DFT results

Formula & System & Method & Remark & Result \\
\hline
elementary step Ir(CH$_{2}$CHCH$_{2}$)$_{3}$* → Ir(CH$_{2}$CHCH$_{2}$)$_{2}$* + CH$_{2}$CHCH$_{2}$* on Ir(111) in the presence of 3.1 preadsorbed CH$_{2}$CHCH$_{2}$ per nm² & surface cell area 1.61 nm² & harmonic transition-state theory on optB88-vdW//rev-vdW-DF2 & the same calculation in rev-vdW-DF2 missed its lab check on clean surfaces' barriers; may be too fast, as any rise to the separated fragments isn't counted & log10 of the forward rate coefficient in s⁻¹ at 200 °C 8.6; log10 of the forward rate coefficient in s⁻¹ at 300 °C 9.5; log10 of the forward rate coefficient in s⁻¹ at 400 °C 10.1 \\
the reaction H2O2* → 2 OH* on Mo(110) precovered with 8.9 Cl per nm² & 1.12 nm² cell & harmonic transition-state theory on r2SCAN+rVV10//rev-vdW-DF2 & the same calculation in rev-vdW-DF2 missed its lab check on clean surfaces' barriers; an adsorbed state may be short-lived; only a state on top of the layer, and a chemisorbed one may have been missed; the barrier may be too high, as the path starts above the reactants' lowest state; the layer rearranges into a higher form than its reference, and a lower one may exist; the saddle is mainly another motion than the bond's breaking & log10 of the forward rate coefficient in s⁻¹ at 200 °C 1.6; log10 of the forward rate coefficient in s⁻¹ at 300 °C 3.3; log10 of the forward rate coefficient in s⁻¹ at 400 °C 4.4 \\
loss of the cyclic CH$_{2}$CHCHCHCHCH ligand from adsorbed Ru(cyclo-CH$_{2}$CHCHCHCHCH) to the Ru(10$\bar{1}$1) surface, leaving Ru* & - & harmonic transition-state theory on r2SCAN+rVV10//rev-vdW-DF2 & the same calculation in rev-vdW-DF2 missed its lab check on barriers; an adsorbate's ring lies on the surface, and has nearly left its metal; the barrier may be too low, as DFT didn't follow the whole path & log10 of the forward rate coefficient in s⁻¹ at 200 °C 5.9; log10 of the forward rate coefficient in s⁻¹ at 300 °C 7.2; log10 of the forward rate coefficient in s⁻¹ at 400 °C 8.0 \\
reaction Cu(hfac)(vtms)* → Cu(vtms)* + hfac* on Al-terminated θ-CuAl2(001) precovered with 5.5 C2H5 per nm² & 1.83 nm² cell, hfac: hexafluoroacetylacetonate, vtms: vinyltrimethylsilane, SiC5H12 & harmonic transition-state theory on optB88-vdW//rev-vdW-DF2 & the same calculation in rev-vdW-DF2 missed its lab check on clean surfaces' barriers; the surface itself rearranges; it may split as it lands; the layer rearranges into a higher form than its reference, and a lower one may exist; no saddle was found on the path; may be too fast, as any rise to the separated fragments isn't counted & log10 of the forward rate coefficient in s⁻¹ at 200 °C -0.9; log10 of the forward rate coefficient in s⁻¹ at 300 °C 1.2; log10 of the forward rate coefficient in s⁻¹ at 400 °C 2.8 \\
reaction SiH3CH3* → CH3* + SiH3* on Si-terminated CoSi2(111) precovered with 1.3 iPr-amd per nm² & 1.49 nm² cell, iPr-amd: N,N'-diisopropylacetamidinate & harmonic transition-state theory on optB88-vdW//rev-vdW-DF2 & the same calculation in rev-vdW-DF2 missed its lab check on clean surfaces' barriers & log10 of the forward rate coefficient in s⁻¹ at 200 °C -9.8; log10 of the forward rate coefficient in s⁻¹ at 300 °C -6.3; log10 of the forward rate coefficient in s⁻¹ at 400 °C -3.8; log10 of the reverse rate constant in s⁻¹ at 300 °C, per site at unit coverages -7.3; log10 γ (reaction probability per gas-phase collision with the surface, no blocking by the layer, 300 °C) -17.8 \\
decomposition of *(CH3)2NNH2 to *N(CH3)2 and *NH2 on NH-modified Rh(111) (NH coverage 7.9 nm⁻²) & 1.01 nm² cell & harmonic transition-state theory on r2SCAN+rVV10//rev-vdW-DF2 & the same calculation in rev-vdW-DF2 missed its lab check on clean surfaces' barriers; the layer rearranges into a higher form than its reference, and a lower one may exist; the slab's lower magnetic state isn't used; may be too fast, as any rise to the separated fragments isn't counted & log10 of the forward rate coefficient in s⁻¹ at 200 °C -0.5; log10 of the forward rate coefficient in s⁻¹ at 300 °C 1.5; log10 of the forward rate coefficient in s⁻¹ at 400 °C 3.0; log10 γ (reaction probability per gas-phase collision with the surface, no blocking by the layer, 300 °C) -8.9 \\
fragmentation of surface-bound SiH$_{2}$CH$_{3}$ into CH$_{3}$ and SiH$_{2}$ adsorbates on NiSi(010) (Ni and Si in the terminating layer, unit cell edges b < a < c) & - & harmonic transition-state theory on rev-vdW-DF2 & this method missed its lab check on barriers; a bond is so stretched that an adsorbate may be little more than its pieces & log10 of the forward rate coefficient in s⁻¹ at 200 °C 3.9; log10 of the forward rate coefficient in s⁻¹ at 300 °C 5.5; log10 of the forward rate coefficient in s⁻¹ at 400 °C 6.6 \\
reaction Ta(CH$_{3}$)$_{3}$Cl$_{2}$* → Ta(CH$_{3}$)$_{3}$Cl* + Cl* on Si-terminated TaSi$_{2}$(10$\bar{1}$2) precovered with 7.9 Cl per nm² & surface cell area 1.53 nm² & harmonic transition-state theory on optB88-vdW//rev-vdW-DF2 & the same calculation in rev-vdW-DF2 missed its lab check on clean surfaces' barriers; the surface itself rearranges; the layer rearranges into a lower form than its reference; the layer has a lower arrangement that the search missed; counts from the reactant's rearranged layer; the top may be too high, as its layer is in a higher form than the reactant's; may include a further rebuilding of the surface; no saddle was found on the path; may be too fast, as any rise to the separated fragments isn't counted & log10 of the forward rate coefficient in s⁻¹ at 200 °C 2.1; log10 of the forward rate coefficient in s⁻¹ at 300 °C 4.4; log10 of the forward rate coefficient in s⁻¹ at 400 °C 6.0 \\
the reaction cyclo[C(CH3)(Si)CHCHCHCH]* → (MeCp)* + Si* on Si-terminated HfSi(210) (axes b < c < a) & - & harmonic transition-state theory on RPBE//rev-vdW-DF2 & the barrier may be too low, as DFT didn't follow the whole path & log10 of the forward rate coefficient in s⁻¹ at 200 °C 11.5; log10 of the forward rate coefficient in s⁻¹ at 300 °C 11.8; log10 of the forward rate coefficient in s⁻¹ at 400 °C 12.0; log10 of the reverse rate constant in s⁻¹ at 300 °C, per site at unit coverages 4.5 \\
elementary step WBr5* → WBr4* + Br* on tetragonal WSi2(112) (Si termination) with N(CH3)2 pre-adsorbed at 3.2 per nm² & 1.24 nm² cell & harmonic transition-state theory on r2SCAN+rVV10//rev-vdW-DF2 & the same calculation in rev-vdW-DF2 missed its lab check on clean surfaces' barriers; the barrier may be too high, as the path starts above the reactants' lowest state; the surface itself rearranges; the layer rearranges into a higher form than its reference, and a lower one may exist; may be too fast, as any rise to the separated fragments isn't counted & log10 of the forward rate coefficient in s⁻¹ at 200 °C 6.9; log10 of the forward rate coefficient in s⁻¹ at 300 °C 7.9; log10 of the forward rate coefficient in s⁻¹ at 400 °C 8.7; log10 γ (reaction probability per gas-phase collision with the surface, no blocking by the layer, 300 °C) 0.0 \\
reaction CuCl* + H* → Cu* + HCl* on Al/Cu-terminated η2-CuAl(001) (axes b < c < a) & - & harmonic transition-state theory on rev-vdW-DF2 & this method missed its lab check on barriers; only an estimate, as no saddle converged & 200 °C forward rate constant per site at unit coverages, log10(k/s⁻¹) -6.1; 300 °C forward rate constant per site at unit coverages, log10(k/s⁻¹) -2.7; 400 °C forward rate constant per site at unit coverages, log10(k/s⁻¹) -0.2; log10 of the reverse rate constant in s⁻¹ at 300 °C, per site at unit coverages 12.9 \\
SiH$_{3}$CH$_{3}$* splitting into CH$_{3}$* and SiH$_{3}$* on the (111) facet of C54-TiSi$_{2}$, Si-terminated, with 8.8 Si per nm² preadsorbed & surface cell area 1.36 nm² & harmonic transition-state theory on r2SCAN+rVV10//rev-vdW-DF2 & the same calculation in rev-vdW-DF2 missed its lab check on clean surfaces' barriers & log10 of the forward rate coefficient in s⁻¹ at 200 °C -5.6; log10 of the forward rate coefficient in s⁻¹ at 300 °C -2.6; log10 of the forward rate coefficient in s⁻¹ at 400 °C -0.5; log10 of the reverse rate constant in s⁻¹ at 300 °C, per site at unit coverages -8.8; base-10 logarithm of the reactive sticking coefficient at 300 °C -15.1 \\
reaction HfCp(NH)* → Hf(NH)* + (Cp)* on Hf/N-terminated HfN(100) & - & harmonic transition-state theory on optB88-vdW//rev-vdW-DF2 & the same calculation in rev-vdW-DF2 missed its lab check on barriers & log10 of the forward rate coefficient in s⁻¹ at 200 °C -2.5; log10 of the forward rate coefficient in s⁻¹ at 300 °C 0.2; log10 of the forward rate coefficient in s⁻¹ at 400 °C 2.1; log10 of the reverse rate constant in s⁻¹ at 300 °C, per site at unit coverages 7.2 \\
reaction Mo(N(CH3)2)* → Mo(CH3NCH2)* + H* on Mo/Si-terminated tetragonal MoSi2(110) & - & harmonic transition-state theory on rev-vdW-DF2 & this method missed its lab check on barriers; the barrier may be too low, as DFT didn't follow the whole path & log10 of the forward rate coefficient in s⁻¹ at 200 °C 7.6; log10 of the forward rate coefficient in s⁻¹ at 300 °C 8.5; log10 of the forward rate coefficient in s⁻¹ at 400 °C 9.1; log10 of the reverse rate constant in s⁻¹ at 300 °C, per site at unit coverages 10.4 \\
surface reaction Al(CH3)2Cl* + RuCl2(CO)3* ⟶ Al(CH3)2Cl2* + RuCl(CO)3* on the Al/Ru-terminated RuAl(110) slab & - & harmonic transition-state theory on r2SCAN+rVV10//rev-vdW-DF2 & the same calculation in rev-vdW-DF2 missed its lab check on barriers; a lower minimum lies just before the saddle; only an estimate, as no saddle converged; the slab's lower magnetic state isn't used; further bonds break past the saddle & 200 °C forward rate constant per site at unit coverages, log10(k/s⁻¹) 13.0; 300 °C forward rate constant per site at unit coverages, log10(k/s⁻¹) 13.1; 400 °C forward rate constant per site at unit coverages, log10(k/s⁻¹) 13.1 \\